First-principles data

orthorhombic CdSnO3 [Pnma], uniaxially strained by +1.5% along [010] by r2SCAN meta-GGA -> me* 0.19 mₑ
cubic BaNi4In12 [Im-3] by DFT (PBE) -> lattice parameter a 9.682 Å
orthorhombic ZrTi3Si8 [Amm2], uniaxially strained by -1.5% along [100] by DFT (PBEsol) (remark: doubtful: the average over energy may be far from the value at the Fermi level itself, and can even change the other way) -> average DOS within approximately ±0.4 eV of the Fermi level 0.292 states/eV per atom
manganite (HMnO2), [100]–[010] shear strain: +1.5% by mBJ (remark: doubtful: the k-points may have missed a band edge, or a crossing of bands) -> calculated direct gap Eg,dir 2.331 eV